diamond cubic silicon, Osᵢ defect, charge -1, spin 1/2, about D2d symmetry, nucleus: Si with 4 Si at 2.35 to 2.36 Å, 4.49 Å from the atom with the most spin, mean of 8 alike; HSE06 (remark: the isotropic part lacks core polarization); isotropic hyperfine interaction with the ²⁹Si nucleus -21.4 MHz; A_dip(²⁹Si) (A∥ = A_iso + 2A_dip) -1.38 MHz
4H-silicon carbide (#186), Ni_Si defect, 4H polytype, charge -1, spin 3/2, on the hexagonal site of Si, about C3v symmetry, nucleus: Si with 4 C at 1.88 to 1.89 Å, 6.17 Å from the atom with the most spin, mean of 3 alike; r²SCAN on HSE06 geometries (remark: the isotropic part lacks core polarization); isotropic hyperfine interaction with the ²⁹Si nucleus -1.64 MHz; A_dip(²⁹Si) (A∥ = A_iso + 2A_dip) -0.15 MHz